First-principles data

When the reaction Ni(CH2CHCH2)(Cp)* → Ni(CH2CHCH)(Cp)* + H* on Al/Ni-terminated NiAl(110) is calculated with r2SCAN+rVV10//rev-vdW-DF2 (remark: the same calculation in rev-vdW-DF2 missed its lab check), the reaction barrier measured from the adsorbed reactant is 0.89 eV and the saddle-point energy with respect to the gaseous reactant is 0.23 eV. We ran DFT (r2SCAN) on a Zn atom (bonded to 3 O; to 4 O without the defect; 1.90 Å from the defect) at an O vacancy holding one H (charge -1; as H on metal; the missing O was bonded to 1 Ga and 2 Zn; nearest metals In at 1.6 Å, In at 1.8 Å, Zn at 1.9 Å, Zn at 3.5 Å and In at 3.6 Å) in amorphous 5:1:3 indium-gallium-zinc oxide (remark: not checked against measurements; a learned potential made the glass; it may ionize in a larger cell; metals trap two of the electrons, and in HSE06 such forms are almost never as stable as charge +1; without the cell's charged background, about 0.2 eV higher per unit of positive charge; with the core hole its sign may differ) and found that its initial-state Zn 1s core-level binding energy shift relative to the Zn average in the defect-free film is 0.46 eV and its Zn 1s binding energy shift in the initial-state approximation, relative to the same atom without the defect is 0.77 eV. When La,Ta-codoped polar orthorhombic Hf₀.₅Zr₀.₅O₂ (Pca2₁) with 6.25% La and 6.25% Ta on the cation sites (zero stress, one Hf₁₄Zr₁₄La₂Ta₂O₆₄ special quasirandom structure (SQS)) is calculated with r2SCAN+rVV10, the effective coordination number (ECN) of Ta is 6.5, the mean bond length around Ta is 2.044 angstrom, the effective coordination number (ECN) of O is 3.3 and the mean bond length around O is 2.137 angstrom. We ran DFT (r2SCAN) on an O atom (bonded to 1 In, 1 Ga and 1 Zn; to 2 In, 1 Ga and 1 Zn without the defect; 3.21 Å from the defect) at interstitial H (charge +1; as a hydroxyl; nearest metals Zn at 2.6 Å, Zn at 2.6 Å, Zn at 2.7 Å, In at 2.9 Å and Ga at 3.1 Å) in a-InGaZnO₄ (cooling rate 270 K/ps) (remark: not checked against measurements; a learned potential made the glass; without the cell's charged background, about 0.2 eV higher per unit of positive charge; with the core hole its sign may differ) and found that its initial-state O 1s core-level binding energy shift relative to the O average in the defect-free film is -0.01 eV and its O 1s binding energy shift in the initial-state approximation, relative to the same atom without the defect is -0.16 eV. When the reaction B(C2H5)2* → BC2H5* + H* + C2H4(g) (β-hydride elimination; the group's β H atom goes to a surface Si atom that is two bonds from its site) at the two atoms of one dimer (Si-B(C2H5)2 and Si-H) on clean Si(001)-(2×1) apart from the reaction site (periodic surface cell, 2.36 nm²) is calculated with RPBE//r2SCAN+rVV10 (remark: not checked against measurements; the path was followed in a higher electronic state; the saddle covers only part of the step), the barrier height is 1.70 eV, the activation energy of the reverse reaction starting from the adsorbed products is 0.78 eV and the overall reaction barrier, maximum energy rise from any state to a subsequent state, including product desorption is 1.99 eV. When La3B2N4 in Immm (r2SCAN structure, axes a < b < c) is calculated with PBEsol + Boltzmann transport with a constant mean free path (remark: not checked against measurements), the orbital magnetoresistance with the field perpendicular to the current (three-axis average, field × mean free path = 100 T nm) is 0.41 %, the orbital magnetoresistance with the field perpendicular to the current (three-axis average, field × mean free path = 1000 T nm) is 15 %, the longitudinal Lorentz-force magnetoresistance Δρ/ρ_0 (three-axis mean, B × mean free path = 100 T nm) is 0.081 % and the longitudinal Lorentz-force magnetoresistance Δρ/ρ_0 (three-axis mean, B × mean free path = 1000 T nm) is 4.5 %. When the gas-phase reaction AlH2Br → AlH2 + Br is calculated with a collision-limit estimate on CCSD(T)//PBE0-D3(BJ) (remark: not checked against measurements), the upper limit of log10 k∞ (k∞ in s⁻¹) at 200 °C is -31.3, the upper limit of log10 k∞ (k∞ in s⁻¹) at 300 °C is -23.0 and the upper limit of log10 k∞ (k∞ in s⁻¹) at 400 °C is -17.2. We ran DFT (r2SCAN) on near-interface oxygen vacancy in a-SiO₂/a-InGaZnO₄, structural model 2 (z = 1.2 Å into amorphous InGaZnO₄, with z = 0 at interface 1) (remark: one site in one model; shallow levels aren't counted; the defect moves or rebonds away from this site; a nearby site is lower; a lower structure may be missing) and found that its stable charge state across the a-InGaZnO₄ band gap is 2 e.